Calculated properties

Q: What does TASK give for a vacancy on the Si site near the interface of the ZrO2/SiO2 layers on Si(001) (interface 1: upper (001) face of Si next to SiO2, distance into Si: 7.2 Å, site coordination: 4 Si) (remark: one site in one model; a nearby site is lower; a lower state of another sort isn't counted; the defect moves or rebonds away from this site; the same calculation in HSE06 missed its lab check)?
A: The effective electron correlation energy, U_eff, of the defect in charge state 0 is 0.38 eV.

Task: estimate the HSE06 result for an N vacancy near the interface of SiO2 on GaN(1-100) (0.5 Å into the GaN from interface 1, at a site bonded to 3 Ga + 1 Si) (remark: one site in one model; the defect moves or rebonds away from this site; includes a wider rearrangement of the stack; this method missed its lab check).
Answer: effective electron correlation energy, U_eff, of the defect in charge state +2 -0.75 eV

Task: estimate the HISS result for O-site N near the a-HfO2/a-InGa3Zn2O8 interface (interface 1, depth 5.5 Å into a-HfO2, 4 hafnium neighbors) (remark: one site in one model; includes a wider rearrangement of the stack; not converged with the cell's size; the same calculation in HSE06 missed its lab check).
Answer: effective electron correlation energy, U_eff, of the defect in charge state +4 0.79 eV and effective electron correlation energy, U_eff, of the defect in charge state +3 -0.47 eV

Task: estimate the HSE06 result for an N vacancy near the interface of SiO2 on the polar faces of Al0.25Ga0.75N (3.2 Å into the Al0.25Ga0.75N from interface 2 (N-face (000-1) Al0.25Ga0.75N against SiO2), site bonded to 2 Al + 2 Ga) (remark: one site in one model; includes a wider rearrangement of the stack; not converged with the cell's size; this method missed its lab check).
Answer: effective electron correlation energy, U_eff, of the defect in charge state +2 0.08 eV, effective electron correlation energy, U_eff, of the defect in charge state +1 2.28 eV and effective electron correlation energy, U_eff, of the defect in charge state 0 0.02 eV

Q: What does HSE06 give for interstitial O near the interface of SiO2 on Si(110) (4.8 Å into the amorphous SiO2 from interface 1, bonded to 2 Si at charge 0, bonded to 2 Si at charge -2) (remark: one site in one model; the defect moves or rebonds away from this site; not converged with the cell's size; its depth differs with its charge; this method missed its lab check)?
A: The effective electron correlation energy, U_eff, of the defect in charge state -1 is -1.58 eV.

Q: What does r2SCAN give for O-site N near the a-Al2O3/a-InGaZn4O7 interface (interface 1, depth 2.3 Å into a-Al2O3, 4 aluminum neighbors) (remark: one site in one model; the same calculation in HSE06 missed its lab check)?
A: The effective electron correlation energy, U_eff, of the defect in charge state 0 is 0.55 eV.

Q: What does HISS give for an O vacancy near the interface of nitrided SiO2 on 4H-SiC(11-20) (interface 1, depth 4.6 Å into a-SiO2, 2 silicon neighbors) (remark: one site in one model; the same calculation in HSE06 missed its lab check)?
A: The effective electron correlation energy, U_eff, of the defect in charge state +1 is -2.41 eV.

Task: estimate the TASK result for O_i near the Al2O3/GaN(0001) interface (2.2 Å into the GaN from interface 1, the Ga face, (0001), of GaN against Al2O3, bonded to 4 Ga at charge +2, bonded to 3 Ga at charge -2) (remark: one site in one model; not converged with the cell's size; the same calculation in HSE06 missed its lab check).
Answer: effective electron correlation energy, U_eff, of the defect in charge state -1 -1.29 eV

Q: What does TASK give for interstitial Ga near the interface of amorphous SiO2 on amorphous InGaZnO4 (model 2) (2.3 Å into the amorphous SiO2 from interface 2, bonded to 5 O at charge +3, bonded to 1 O at charge +1) (remark: one site in one model; not converged with the cell's size; an unsure charge correction; its depth differs with its charge; the same calculation in HSE06 missed its lab check)?
A: The effective electron correlation energy, U_eff, of the defect in charge state +2 is -1.56 eV.

Task: estimate the DD-PBE0 result for interstitial O in amorphous In-Ga-Zn oxide (In:Ga:Zn = 2:1:2) (at a site where it rests at charge 0 as a peroxide ion, with O bonded to Ga at 1.97 Å, In at 2.24 Å, and O bonded to Zn at 1.98 Å, Zn at 2.00 Å, Zn at 2.43 Å) (remark: a learned potential made the glass; not checked against measurements, and a related check on crystals missed; a single hole may be bound too weakly; one site in one model; a lower form exists; includes a lasting rearrangement of the glass).
Answer: effective Hubbard correlation energy U of the defect -0.86 eV

Q: What does TASK give for a W vacancy near the interface of a-HfO2 on single-layer WSe2 (z = 3.2 Å into the ML WSe2 from interface 1, site with 6 Se nearest neighbours) (remark: one site in one model; the carrier is trapped on other atoms nearby; the defect moves or rebonds away from this site; not converged with the cell's size; the same calculation in HSE06 missed its lab check)?
A: The effective electron correlation energy, U_eff, of the defect in charge state +2 is 0.46 eV.

Q: What does r2SCAN give for interstitial H near the interface of amorphous Al2O3 on amorphous Si3N4 (4.6 Å into the amorphous Al2O3 from interface 1, bonded to 1 O at charge +1, bonded to 1 Al at charge -1) (remark: one site in one model; the H stays a proton, with its electrons on the stack's own atoms; its depth differs with its charge; the same calculation in HSE06 missed its lab check)?
A: The effective electron correlation energy, U_eff, of the defect in charge state 0 is -2.86 eV.